Simulation summary

Within LDA, a neutral selenium vacancy (site 3 of 3) in La8Ge3Se5 (space group #166) (vs. pure elements, 32 atoms/cell) (remark: doubtful: it includes the strain energy of another functional's geometry) is found to have an energy of formation of 4.7 eV.
Neutral interstitial phosphorus in TaNbP2 (space group #7) (vs. pure elements, 32 atoms/cell) was studied in r2SCAN (remark: doubtful), where its energy of formation equals 4.0 eV.